ordered In0.25Ga0.75Se (P3m1) was studied in PBE+D3(BJ), where its lattice constant a equals 3.829 angstrom, its c lattice constant equals 16.18 angstrom, its mass density equals 5.170 g/cm³ and its average nearest-neighbor distance ⟨d_NN⟩ equals 2.514 angstrom.
Within GGA-PBE, GaP (R-3m) is found to have a calculated band gap E_g of 0.81 eV. As measured, GaP (phase not stated) has a band gap of 2.3 eV (rounded value).
Within GGA-PBE, NbReS4 (P-6m2) is found to have an electronic DOS in a window of about ±0.2 eV centered on the Fermi energy of 0.755 states/eV per atom.
TiNbO4 (P-4m2) (at 6 GPa) was studied in GGA-PBEsol, where its total magnetic moment per atom equals 0.15 μB per atom.
Within GGA-PBEsol, Hf2ZrTiO8 (P2) (-0.8% uniaxial strain along [001]) is found to have an effective mass of electrons of 0.82 m0.
BiSbSeTe2 (P2_1/m) (+0.8% equibiaxial strain in (010)) was studied in PBE+D3(BJ), where its atomic volume equals 31.3 Å^3/atom.
ordered Hf0.25Zr0.25Ti0.5O2 (C222) (-1.6% [001] uniaxial strain) was studied in GGA-PBEsol (remark: doubtful), where its effective mass of electrons equals 0.75 m0.
Within DFT-LDA, B2 AgI (remark: doubtful) is found to have an electronic DOS in a window of about ±0.2 eV centered on the Fermi energy of 0.139 states/eV per atom.
H2MnO2 (C2/m) (+1% [100] uniaxial strain) was studied in rev-vdW-DF2, where its maximum local spin moment equals 4.468 Bohr magnetons, its strain energy per atom equals 0.077 meV/atom and its uniaxial tensile stress (negative in compression) equals 0.893 GPa. In the lab, unstrained H2MnO2 (trigonal, P-3m1) shows an ordered moment of 4.9 μB (for Mn, 4.2 K).
Within rev-vdW-DF2, VSnS4 (P-3m1) is found to have a maximum local spin moment of 1.084 Bohr magnetons.
Within GGA-PBE, La3Ga (Pm-3m) is found to have a calculated band gap E_g of 0.00 eV. When La3Ga (Pm-3m) is measured, the band gap is 0 eV (Cu3Au type, a metal, no gap).
Within SevenNet-l3i5 (machine-learned potential), cubic SrTiO3 (Pm-3m) is found to have a bulk modulus B of 165 GPa. When SrTiO3 (Pm-3m) is measured, the bulk modulus is 178.7 GPa (perovskite, isothermal).
InSb (P4/mmm) (at 1.5 GPa) was studied in GGA-PBEsol, where its lattice constant a equals 3.031 angstrom, its c lattice constant equals 5.945 angstrom, its mass density equals 7.194 g/cm³, its average nearest-neighbor distance ⟨d_NN⟩ equals 2.972 angstrom, its shortest In–neighbor distance in the first coordination shell equals 2.972 angstrom and its longest center-to-vertex distance in the In coordination polyhedron equals 3.031 angstrom. Measurements on InSb (F-43m) at ambient pressure find a density of 5.775 g/cm³ (298 K).
hexagonal NiTe (-1% equibiaxial strain in (0001)) was studied in PW91, where its electronic DOS in a window of about ±0.2 eV centered on the Fermi energy equals 0.623 states/eV per atom, its Fermi velocity averaged over the Fermi surface equals 4.797 10⁵ m/s, its strain energy per atom equals 2.150 meV/atom and its mean in-plane normal stress in the tension-positive convention equals -1.804 GPa.
Within HSE03, TlLi3Se2 (Cmme) is found to have a calculated smallest direct gap of 0.495 eV.
Within GGA-PBEsol, Ag3Zn3SnGe (Pm) is found to have an atomic volume of 17.2 Å^3/atom.